Calculated properties

Calculations on the reaction AlCl3(g) → AlCl2* + Cl* (dissociative adsorption) at the two atoms of one dimer (bare Si and bare Si) on otherwise hydrogen-covered, 2×1-reconstructed (001) surface of silicon (lateral cell size 2.36 nm²) with HSE06-D3(BJ)//r2SCAN+rVV10 (remark: not checked against measurements) yield an adsorption energy prior to reaction (negative values indicate binding) of -2.50 eV and a reaction energy relative to the separated reactants of -2.36 eV.

With rev-vdW-DF2//r2SCAN+rVV10, we obtain for the reaction O-H* + Ru(EtCp)(dmpd) → O-Ru(dmpd)* + EtCpH (first ligand exchange; dmpd = 2,4-dimethylpentadienyl) on α-cristobalite SiO2(101) terminated by 4.9 non-geminal single silanol groups per nm² (lateral cell area of 1.63 nm²) (remark: not checked against measurements) an adsorption energy prior to reaction, negative for binding of -0.99 eV, a reaction energy after desorption of the gaseous product, relative to the separated reactants of 1.62 eV, a ΔE_rxn from the separated reactants to the separated products, at the most favourable site found of 1.24 eV, an energy of the adsorbed products relative to the separated reactants, before desorption of -0.04 eV and a desorption energy of the gaseous product of 1.66 eV.